Simulation summary

amorphous silicon oxycarbide with 9% C and no H (modelled as Si42C10O64), one CO2 molecule, at one cell's bottleneck, in a ring of 9 Si and 9 O atoms, centred 2.43 Å from the nearest atom of the undisturbed glass, closest contact C to O 2.52 Å
functional: r2SCAN on r2SCAN+rVV10 geometries
remark: not checked against measurements; the glass is a bond-switching model; for the intact gas, which may also react with the glass
permeation barrier (highest point on the lowest-barrier path through the glass, relative to the free gas): 0.46 eV
migration barrier from the lowest-energy site to the highest saddle point on the most favorable path through the glass: 0.69 eV

bare (110) face of tungsten, reaction HfCp(NMe2)3 → Hf(C5H5)(NMe2)2* + NMe2* (HfCp(NMe2)3 = (cyclopentadienyl)tris(dimethylamido)hafnium) at a full inhibitor layer of trimethoxy(propyl)silane (bound by Si(nPr)(OMe)3 → SiC5H13O2* + CH2O* + ½ H2; 2.0 per nm²), 1.48 nm² cell, gas at 10 Pa
functional: transition-state theory on rev-vdW-DF2//r2SCAN+rVV10
remark: not checked against measurements; from a constrained structure, not a true saddle; the inhibitors move aside, over an unknown barrier; with estimated vibrations
log10 of the surface reaction rate constant relative to the adsorbed state, k in s⁻¹, T = 250 °C: -31.1

gaseous InMe2(CH2Ph), name: (benzyl)dimethylindium
functional: B2GP-PLYP-D3(BJ)//ωB97X-D3(BJ)
remark: not checked against measurements
vertical IE: 7.72 eV
adiabatic EA: 0.55 eV
vertical detachment energy of the anion: 1.20 eV

the reaction MoO2Br2* → MoOBr2* + O* on Mo(110) precovered with 10.7 O per nm², 1.12 nm² cell
functional: optB88-vdW//rev-vdW-DF2
remark: the same calculation in rev-vdW-DF2 missed its lab check on clean surfaces' barriers; the layer has a lower arrangement that the search missed; the saddle has no imaginary mode on a rigid slab; the layer rearranges into a higher form than its reference, and a lower one may exist; an earlier saddle may be higher
E_TS − E(gas-phase reactant): -2.22 eV
change in transition-state energy from the clean surface, with both energies relative to the gas: 2.81 eV

Re (No. 194), Cd solute atom at an Re lattice site near the I2 SF on (0001)
functional: RPBE on r2SCAN geometries
remark: not checked against measurements; the reference site may not be converged
segregation energy at the site closest to the fault plane (negative = bound): -0.042 eV
segregation energy at the lowest-energy site near the fault (negative = bound): -0.058 eV

H-saturated Si(100)-2×1 (two H per dimer, one on each Si), band of the wag of CH2 bonded to two C (one mode per cell) at the reacting site after the step Si-H* + Si(nPr)Cl3 → Si-Si(nPr)Cl2* + HCl, 1.2 nm² cell
functional: DFT-PBEsol
remark: not checked against measurements; the product may have lower forms
infrared intensity per cell for polarization perpendicular to the surface: 0.3 km/mol

hydroxylated monoclinic ZrO2(-111) surface (4.5 bridging OH/nm²), C atom (in C6H6N; bonded to H and 2 C, and to Zr of the surface) of the adsorbed product of the step OH* + aniline → NHPh* + H2O, coverage 0.75 per nm²
functional: r2SCAN+rVV10
remark: the product may have lower forms
d(C–H): 1.08 angstrom
d_min(C–C): 1.39 angstrom
max. C-C bond distance: 1.41 angstrom
C–Zr(surf) bond length: 2.82 angstrom
height above the topmost non-hydrogen atom of the adsorbate-free surface: 1.0 angstrom

the first transition state in the aqueous cleavage of the Si-O bond of Si(OH)F2-OSiH3 (a cluster model of SiO2) by HF2⁻, 6 further explicit waters, etchant at 1 mol/L, associative path; at this point: Si-F forms
functional: ωB97M-V/SMD//B3LYP-D4
Wiberg bond order between the central Si and the leaving O: 0.74
intrinsic atomic orbital (IAO) charge on the Si center: 2.01 e
IAO atomic charge on the departing O atom: -1.02 e
Wiberg bond index (WBI) for the incipient Si–F bond: 0.17